Simulation summary

compound; symmetry; functional; result
In6AuAg2Ni3Pd3; R3; r²SCAN; density of states within about 0.4 eV of the Fermi level 0.475 states/eV per atom
HfSn2ZrS8; C2/m; r²SCAN; "density 4.462 g/cm³; mean distance to the nearest neighbour 2.552 Å; lattice constant a 12.80 Å; lattice constant b 7.343 Å; lattice constant c 7.339 Å; β of the conventional cell 124.5 °"
C20H10F8O4; P-1; TASK; computed smallest direct gap 2.975 eV
BiBaN3; Pm-3m; r²SCAN; "density of states within about 0.2 eV of the Fermi level 1.106 states/eV per atom; shear modulus (Hill average) 35.59 GPa; Young's modulus (Hill average) 95.21 GPa; elastic constant C11 216.5 GPa; elastic constant C12 38.32 GPa; elastic constant C44 17.11 GPa"